{"formula": "SH/H-terminated Ge(100)-(2×1) (one of each per dimer, all SH on the same side of the dimer row)", "case": "Cl atom (in ClMoO2; bonded to Mo) of the adsorbed product of the step S-H* + MoO2Cl2 → S-MoO2Cl* + HCl, adsorbed at a surface density of 0.78 × 10¹⁴ per cm²", "xc": "r2SCAN+rVV10", "remark": "the product may have lower forms", "bond distance R(Cl–Mo) [angstrom]": 2.28, "perpendicular height above the outermost heavy atom of the adsorbate-free substrate [angstrom]": -0.1}